compound & space group & case & functional & result \\
\hline
tetragonal Al2IrPt & No. 119 & - & DFT-PBEsol & near-Fermi-level density of states (DOS, window half-width ≈ 0.2 eV) 0.446 states/eV per atom; average band velocity magnitude at EF 5.155 10⁵ m/s; GH 37.41 GPa; polycrystalline Young's modulus (Hill) 106.1 GPa; elastic modulus C11 270.8 GPa; elastic modulus C12 241.4 GPa \\
orthorhombic ZnCuSr2 & No. 38 & - & SCAN & near-Fermi-level density of states (DOS, window half-width ≈ 0.2 eV) 0.613 states/eV per atom; average band velocity magnitude at EF 4.675 10⁵ m/s \\
orthorhombic CuP & No. 63 & keeping the RuP lattice & rev-vdW-DF2 & near-Fermi-level density of states (DOS, window half-width ≈ 0.2 eV) 0.403 states/eV per atom \\
tetragonal CuAg2Mg & No. 139 & biaxial ε∥ = +2.4%, (110) plane & DFT (r2SCAN) & near-Fermi-level density of states (DOS, window half-width ≈ 0.2 eV) 0.287 states/eV per atom; average band velocity magnitude at EF 12.69 10⁵ m/s; average in-plane stress (tensile positive) 3.476 GPa \\
tetragonal InAu2Zr3 & No. 123 & - & r2SCAN+rVV10+SOC & near-Fermi-level density of states (DOS, window half-width ≈ 0.2 eV) 0.832 states/eV per atom \\
antiperovskite InSc3N & - & -3% [111] uniaxial strain & DFT-PBEsol & near-Fermi-level density of states (DOS, window half-width ≈ 0.2 eV) 0.449 states/eV per atom; energy relative to the unstrained structure 10.63 meV per atom; uniaxial tensile stress (negative in compression) -6.707 GPa \\
Mo3SSe3Te2 & P3m1 & - & DFT (LDA) & near-Fermi-level density of states (DOS, window half-width ≈ 0.2 eV) 0.299 states/eV per atom \\
tetragonal CuIr & No. 99 & - & HSE12 & near-Fermi-level density of states (DOS, window half-width ≈ 0.2 eV) 0.537 states/eV per atom \\
orthorhombic RuMo & No. 51 & - & MS1 & near-Fermi-level density of states (DOS, window half-width ≈ 0.2 eV) 1.141 states/eV per atom; average band velocity magnitude at EF 3.633 10⁵ m/s \\
La3CuAl3Si2 & P-62m & - & DFT (r2SCAN) & near-Fermi-level density of states (DOS, window half-width ≈ 0.2 eV) 0.505 states/eV per atom \\
tetragonal Fe2BaPAs & No. 107 & -0.75% [100] uniaxial strain & WC & near-Fermi-level density of states (DOS, window half-width ≈ 0.2 eV) 0.601 states/eV per atom \\
cubic GaCdSc2 & No. 225 & keeping the Sc2ZnGa lattice & WC & near-Fermi-level density of states (DOS, window half-width ≈ 0.2 eV) 0.794 states/eV per atom; average band velocity magnitude at EF 2.549 10⁵ m/s \\